Computed values

We ran DFT-r2SCAN on a near-interface N vacancy in SiO2/Si3N4 (a-Si3N4 side of interface 1, d = 1.8 Å) (remark: one site in one model; shallow levels aren't counted; the defect moves or rebonds away from this site) and found that its stable charge state at the a-Si3N4 VBM is 1 e and its equilibrium charge state at E_F = E_C in a-Si3N4 is -1 e.